hafnium zirconate (space group Pc), (001) plane strained biaxially by -0.8% by PBEsol -> average electron effective mass 1.72 mₑ
CdAgPO4 (space group Cmcm), (001) plane strained biaxially by -0.5% by PBE -> average electron effective mass 0.33 mₑ
In2TeSe (space group R3m) by r²SCAN+rVV10 -> average electron effective mass 0.09 mₑ
Zn2Al3InSe8 (space group C2) by PBEsol -> average electron effective mass 0.16 mₑ
MgLaAlO4 (space group I4mm) by PBEsol -> average electron effective mass 0.35 mₑ
SnGeC2 (space group Cm), (001) plane strained biaxially by +1% by r²SCAN -> average electron effective mass 0.18 mₑ
In2SeS (space group P-6m2) by optB88-vdW -> average electron effective mass 0.09 mₑ
LiHTaNbO6 (space group R3) by PBE -> average electron effective mass 1.54 mₑ
InGaSTe (space group Pm), (001) plane strained biaxially by +2.4% by PBE (remark: doubtful: the k-points may have missed a band edge, or a crossing of bands) -> average electron effective mass 0.40 mₑ
BiSbSe2Te (space group R3m) by PBE+D3(BJ) -> average electron effective mass 0.12 mₑ
rutile-type nickelous fluoride, (001) plane strained biaxially by +0.8% by PBEsol -> average electron effective mass 2.13 mₑ
YAlBN3 (space group P3m1) by r²SCAN -> average electron effective mass 0.34 mₑ
Al4Se3S (space group P3m1) by LDA -> average electron effective mass 0.47 mₑ
Ge2Bi2Te5 (space group Cm) by PBE (remark: doubtful: the gap is so narrow that the bands may be inverted) -> average electron effective mass 0.10 mₑ
cubic barium difluoride (space group Fm-3m) by revPBE -> average electron effective mass 0.50 mₑ
gray selenium (Se), (0001) plane strained biaxially by +2.4% by LDA -> average electron effective mass 0.12 mₑ
vacancy-ordered double perovskite cesium hexachlorotellurate(IV), (001) plane strained biaxially by -1% by r²SCAN -> average electron effective mass 0.66 mₑ
ScY2AlO6 (space group R3) by PBE (remark: doubtful) -> average electron effective mass 1.78 mₑ
Ti2GeO6 (space group C222) by r²SCAN (remark: doubtful) -> average electron effective mass 1.64 mₑ
octalithium stannate (space group R-3) by PBE -> average electron effective mass 0.60 mₑ
Li2TaNbO6 (space group P4/m) by r²SCAN -> average electron effective mass 0.47 mₑ
In3GaTe4 (space group P3m1), -3% biaxial strain in the (0001) plane by TASK -> average electron effective mass 0.44 mₑ
TiGe2O6 (space group C222) by PBE (remark: doubtful) -> average electron effective mass 1.81 mₑ
NaLiTaNbO6 (space group C2) by PBE (remark: doubtful) -> average electron effective mass 3.21 mₑ
InGaO3 (space group Cm), uniaxial ε_[010] = +3%, ε⊥ = 0 by PBE+D3 -> average electron effective mass 0.15 mₑ
LiBaB3S6 (space group Cc), (001) plane strained biaxially by +2% by PBE (remark: doubtful) -> average electron effective mass 1.60 mₑ
Pb2TiSnO6 (space group I4/m) by LDA+U -> average electron effective mass 0.33 mₑ
CdMg2ZnS3Se (space group Cm), (001) plane strained biaxially by +2.4% by PBEsol+D3(BJ) -> average electron effective mass 0.19 mₑ
CuAu-ordered GaAlN2 (space group P-4m2) by PBEsol -> average electron effective mass 0.25 mₑ
PbSiCl6 (space group P312), sheared by +0.75% between the [11-20] and [0001] axes by PBE+D3(BJ) -> average electron effective mass 1.32 mₑ
PbBi2RuO6 (space group R32), at 6 GPa by mBJ (remark: doubtful) -> average electron effective mass 4.34 mₑ
CdZn3Se2Te2 (space group Pm) by mBJ -> average electron effective mass 0.17 mₑ